Computed values

formula; theory; result
F-43m BAs(110) on Fd-3m Ge(110), fit 4; r2SCAN+rVV10; "work of separation 1.81 J/m2; shortest nearest-neighbor distance across the interface 2.07 angstrom; interface dipole 0.856 eV"
MoO₃(100) grown on NaInSe₂(011̄2); r2SCAN+rVV10; "work of separation 0.249 J/m2; shortest nearest-neighbor distance across the interface 2.49 angstrom; interface dipole -0.0851 eV"
KTaO₃(100) grown on InGaN₂(100) [wurtzite (11-20)]; r2SCAN+rVV10; "work of separation 0.808 J/m2; shortest nearest-neighbor distance across the interface 2.22 angstrom; interface dipole -2.51 eV"
Zn(0001) grown on TiRu(110), coincidence cell 3; r2SCAN+rVV10; "work of separation 2.99 J/m2; shortest nearest-neighbor distance across the interface 2.53 angstrom; junction contact potential -0.361 eV"
KDyS₂(101̄4) grown on tetragonal BaTiO₃(210), coincidence cell 4; r2SCAN+rVV10; "work of separation 0.904 J/m2; shortest nearest-neighbor distance across the interface 2.26 angstrom; interface dipole 0.582 eV"
Ru(0001) on VC(110) (rock salt structure); r2SCAN+rVV10; "work of separation 5.33 J/m2; work of adhesion (capped at twice the metal surface energy) 5.33 J/m2; angle of contact 49.9 °; vertical distance across the interface 1.48 angstrom"
Ta(110) grown on V(110), coincidence cell 2; r2SCAN+rVV10; "work of separation 5.13 J/m2; shortest nearest-neighbor distance across the interface 2.53 angstrom; junction contact potential 0.0220 eV"
AlTaO₄(010) grown on AgCoO₂(0001); r2SCAN+rVV10; "work of separation 0.997 J/m2; shortest nearest-neighbor distance across the interface 2.09 angstrom; interface dipole -0.627 eV"